When a Ga substitutional on Ge in CuGe₂Mg₃Sc₃ (P31m, no. 157) (1/6 substitution) is calculated with r2SCAN meta-GGA, the energy of substitution is 0.5 eV.
We ran EAM (force field) on Al₃CuTi₂ (P3m1, no. 156) and found that its single-crystal elastic constant C44 is 18.42 GPa and its Poisson's ratio (Voigt–Reuss–Hill average) is 0.348.
When MgPRb (P4/nmm, no. 129) is calculated with DFT (PBEsol), the volume per atom is 26 Å³ per atom.
When a Cd substitutional on Sb (9-fold site) in Sb₃SiTi₂ (P4̄m2, no. 115) (1/12 substitution) is calculated with r2SCAN meta-GGA, the energy of substitution is 1.1 eV.
We ran DFT-LDA on Ag₂Ba₂Cu₂SSe₃ (Cm, no. 8) and found that its enthalpy of formation is -0.9 eV/atom.
We ran optPBE-vdW on an Ag substitutional on Zn (next to 3 In and 6 Sc) in InScZn (P31m, no. 157) (1/9 substitution) and found that its electronic density of states near the Fermi level (within about 0.4 eV) is 0.656 states/eV per atom.
We ran r2SCAN+SOC on PtRu₆Ta₅ (Immm, no. 71) (remark: doubtful: it includes the strain energy of another functional's geometry) and found that its enthalpy of formation is -0.4 eV/atom.
We ran DFT (PBEsol) on a neutral missing Sb atom (site 2 of 2) in Al₅Sb₃Te₃ (Pmm2, no. 25) (44-atom simulation cell) and found that its net spin magnetisation per cell is 0.996 μ_B and its highest spin moment of any atom is 0.191 μ_B.